Computed values

formula  symmetry  functional  computed VBM–CBM gap [eV]
Ag16HfSn7Te16Se8  Pm  HSE06  0.64